Calculations on palladium platinum germanide (PdPt$_{3}$Ge$_{2}$) (Pmc2$_{1}$, #26) with r²SCAN yield a Pd-4d N(E$_{F}$) per eV per Pd atom of 0.11, a Pt-5d N(E$_{F}$) per eV per Pt atom of 0.12, a Ge-4s N(E$_{F}$) per eV per Ge atom of 0.042 and a Ge-4p N(E$_{F}$) per eV per Ge atom of 0.17.
With r²SCAN, we obtain for intermetallic La$_{2}$Pd$_{3}$PtIn$_{2}$ (P3m1, #156) a La-5d N(E$_{F}$) per eV per La atom of 0.55, a La-4f N(E$_{F}$) per eV per La atom of 0.070, a Pd-4d N(E$_{F}$) per eV per Pd atom of 0.15, a Pt-5d N(E$_{F}$) per eV per Pt atom of 0.17, an In-5s N(E$_{F}$) per eV per In atom of 0.044 and an In-5p N(E$_{F}$) per eV per In atom of 0.61.
Calculations on scandium sulfide (Sc$_{5}$S$_{6}$) (C2/m, #12) with r²SCAN yield a Sc-3d N(E$_{F}$) per eV per Sc atom of 0.81 and a S-3p N(E$_{F}$) per eV per S atom of 0.066.
With r²SCAN, we obtain for intermetallic PaPt$_{2}$Zn (R$\bar{3}$m, #166) a Pa-6d N(E$_{F}$) per eV per Pa atom of 0.75, a Pa-5f N(E$_{F}$) per eV per Pa atom of 1.95, a Pt-5d N(E$_{F}$) per eV per Pt atom of 0.13 and a Zn-3d N(E$_{F}$) per eV per Zn atom of 0.011.
With r²SCAN, we obtain for niobium telluride (Nb$_{5}$Te) (Cmmm, #65) a Nb-4d N(E$_{F}$) per eV per Nb atom of 0.64, a Te-5s N(E$_{F}$) per eV per Te atom of 0.022 and a Te-5p N(E$_{F}$) per eV per Te atom of 0.069.
With r²SCAN, we obtain for intermetallic Sc$_{2}$MgPd$_{4}$Sn (R$\bar{3}$m, #166) a Sc-3d N(E$_{F}$) per eV per Sc atom of 0.58, a Pd-4d N(E$_{F}$) per eV per Pd atom of 0.15, a Sn-5s N(E$_{F}$) per eV per Sn atom of 0.035 and a Sn-5p N(E$_{F}$) per eV per Sn atom of 0.32.
Calculations on intermetallic Sc$_{3}$Rh$_{2}$IrSn$_{3}$ (P$\bar{6}$2m, #189) with r²SCAN yield a Sc-3d N(E$_{F}$) per eV per Sc atom of 0.60, a Rh-4d N(E$_{F}$) per eV per Rh atom of 0.52, an Ir-5d N(E$_{F}$) per eV per Ir atom of 0.54, a Sn-5s N(E$_{F}$) per eV per Sn atom of 0.017 and a Sn-5p N(E$_{F}$) per eV per Sn atom of 0.53.
With r²SCAN, we obtain for Dy2FeC4 (Ibam) a Dy-5d N(E$_{F}$) per eV per Dy atom of 0.030, a Fe-3d N(E$_{F}$) per eV per Fe atom of 0.096 and a C-2p N(E$_{F}$) per eV per C atom of 0.019.
With r²SCAN, we obtain for Zr$_{4}$P$_{3}$S (R$\bar{3}$m, #166) a Zr-4d N(E$_{F}$) per eV per Zr atom of 0.70, a P-3p N(E$_{F}$) per eV per P atom of 0.077 and a S-3p N(E$_{F}$) per eV per S atom of 0.12.
With r²SCAN, we obtain for strontium silver fluoride (SrAgF$_{6}$) (R$\bar{3}$m, #166) an Ag-4d N(E$_{F}$) per eV per Ag atom of 0.69, a Sr-4d N(E$_{F}$) per eV per Sr atom of 0.011 and a F-2p N(E$_{F}$) per eV per F atom of 0.21.
With r²SCAN, we obtain for Ir2CrMg (P4/mmm) a Cr-3d N(E$_{F}$) per eV per Cr atom of 0.36 and an Ir-5d N(E$_{F}$) per eV per Ir atom of 0.24.
With r²SCAN, we obtain for intermetallic La$_{2}$NiPd$_{3}$Ga$_{2}$ (P3m1, #156) a La-5d N(E$_{F}$) per eV per La atom of 0.59, a La-4f N(E$_{F}$) per eV per La atom of 0.091, a Ni-3d N(E$_{F}$) per eV per Ni atom of 0.47, a Pd-4d N(E$_{F}$) per eV per Pd atom of 0.16, a Ga-4s N(E$_{F}$) per eV per Ga atom of 0.043 and a Ga-4p N(E$_{F}$) per eV per Ga atom of 0.63.
Calculations on intermetallic TaNbCo$_{4}$ (F$\bar{4}$3m, #216) with r²SCAN yield a Ta-5d N(E$_{F}$) per eV per Ta atom of 0.65, a Nb-4d N(E$_{F}$) per eV per Nb atom of 0.69 and a Co-3d N(E$_{F}$) per eV per Co atom of 0.52.
With r²SCAN, we obtain for Ti4Pd3Au2 (C2/m) a Ti-3d N(E$_{F}$) per eV per Ti atom of 1.00, a Pd-4d N(E$_{F}$) per eV per Pd atom of 0.19 and an Au-5d N(E$_{F}$) per eV per Au atom of 0.11.
With r²SCAN, we obtain for intermetallic NbPd$_{12}$Zn$_{3}$ (P4/mmm, #123) a Nb-4d N(E$_{F}$) per eV per Nb atom of 0.96, a Pd-4d N(E$_{F}$) per eV per Pd atom of 0.84 and a Zn-3d N(E$_{F}$) per eV per Zn atom of 0.019.
Calculations on lanthanum ruthenium aluminum carbide (LaRu$_{2}$AlC) (Cmcm, #63) with r²SCAN yield a La-5d N(E$_{F}$) per eV per La atom of 0.61, a La-4f N(E$_{F}$) per eV per La atom of 0.085, a Ru-4d N(E$_{F}$) per eV per Ru atom of 1.16, an Al-3p N(E$_{F}$) per eV per Al atom of 0.40 and a C-2p N(E$_{F}$) per eV per C atom of 0.23.
Calculations on scandium selenide (Sc$_{5}$Se$_{4}$) (I4/m, #87) with r²SCAN yield a Sc-3d N(E$_{F}$) per eV per Sc atom of 1.08 and a Se-4p N(E$_{F}$) per eV per Se atom of 0.061.
Calculations on intermetallic Mn$_{2}$Rh$_{9}$Zn (P4/mmm, #123) with r²SCAN yield a Mn-3d N(E$_{F}$) per eV per Mn atom of 0.54, a Rh-4d N(E$_{F}$) per eV per Rh atom of 1.13 and a Zn-3d N(E$_{F}$) per eV per Zn atom of 0.025.
With r²SCAN, we obtain for zirconium rhenium phosphide (Zr$_{9}$Re$_{4}$P) (P6$_{3}$/mmc, #194) a Zr-4d N(E$_{F}$) per eV per Zr atom of 1.01, a Re-5d N(E$_{F}$) per eV per Re atom of 0.54 and a P-3p N(E$_{F}$) per eV per P atom of 0.067.
Calculations on zinc scandium sulfide (ZnSc$_{6}$S$_{5}$) (C2/m, #12) with r²SCAN yield a Zn-3d N(E$_{F}$) per eV per Zn atom of 0.015, a Sc-3d N(E$_{F}$) per eV per Sc atom of 0.55 and a S-3p N(E$_{F}$) per eV per S atom of 0.055.
Calculations on intermetallic Y$_{6}$Pd$_{5}$Ga (Cmmm, #65) with r²SCAN yield an Y-4d N(E$_{F}$) per eV per Y atom of 0.71, a Pd-4d N(E$_{F}$) per eV per Pd atom of 0.21, a Ga-4s N(E$_{F}$) per eV per Ga atom of 0.033 and a Ga-4p N(E$_{F}$) per eV per Ga atom of 0.73.
With r²SCAN, we obtain for intermetallic TiRhPtZn (I$\bar{4}$m2, #119) a Ti-3d N(E$_{F}$) per eV per Ti atom of 0.60, a Rh-4d N(E$_{F}$) per eV per Rh atom of 0.22, a Pt-5d N(E$_{F}$) per eV per Pt atom of 0.12 and a Zn-3d N(E$_{F}$) per eV per Zn atom of 0.008.
With r²SCAN, we obtain for Ca2RhIr3Ge4 (P-4m2) a Ca-3d N(E$_{F}$) per eV per Ca atom of 0.31, a Rh-4d N(E$_{F}$) per eV per Rh atom of 0.28, an Ir-5d N(E$_{F}$) per eV per Ir atom of 0.45, a Ge-4s N(E$_{F}$) per eV per Ge atom of 0.043 and a Ge-4p N(E$_{F}$) per eV per Ge atom of 0.35.
Calculations on scandium gallium telluride (Sc$_{2}$Ga$_{2}$Te) (R$\bar{3}$m, #166) with r²SCAN yield a Sc-3d N(E$_{F}$) per eV per Sc atom of 0.29, a Ga-4s N(E$_{F}$) per eV per Ga atom of 0.006, a Ga-4p N(E$_{F}$) per eV per Ga atom of 0.062, a Te-5s N(E$_{F}$) per eV per Te atom of 0.00 and a Te-5p N(E$_{F}$) per eV per Te atom of 0.045.